ZnNiP2S6 (space group No. 5) by r2SCAN+rVV10 => interlayer sliding barrier 1.23 meV/Å²
Rb2AlBO4 (space group No. 216) by r2SCAN meta-GGA => shear modulus 72 GPa, Young modulus 182 GPa
Ba11Ir4O24 (space group I41/a) by r2SCAN meta-GGA => calculated E_gap 0.06 eV
CaNi35Zn22Ge6 (space group No. 65) by r2SCAN meta-GGA => bulk modulus B_0 164 GPa
γ-indium(II) selenide (space group No. 160) by the study of doping limits (r2SCAN+rVV10, against HSE06's band edges) => p-type pinning energy relative to the VBM -0.38 eV, n-type pinning energy below the CBM -0.69 eV
Mg5Pt2 (space group Ibam) by r2SCAN meta-GGA => net spin moment 0.00 Bohr magnetons per atom
La6Zn2O6Te2Se3 (space group No. 44) by r2SCAN meta-GGA => bulk modulus B_0 71 GPa
ordered Mg0.5Cd0.5SiAs2 (space group No. 82) by HSE06 hybrid DFT => calculated smallest valence-to-conduction band separation at the same k-point 1.87 eV
Li2NiGa (space group F-43m) by GGA-PBEsol => net spin moment 0.00 Bohr magnetons per atom
RbTi4TaO2N4 (space group P63/mmc) by r2SCAN+rVV10 => calculated density 7.03 g/cm³, formation energy ΔE_cp relative to the most competing phases 78 meV atom⁻¹, energy of cohesion 6.58 eV atom⁻¹, Fermi-level density of states 0.25 per eV per atom
Y2Bi12InIrO24 (space group No. 148) by r2SCAN meta-GGA => calculated E_gap 1.21 eV
SmRu2Si2 (space group I4/mmm) by GGA-PBEsol => f → unoccupied band transition energy within Hubbard-I 5.2 eV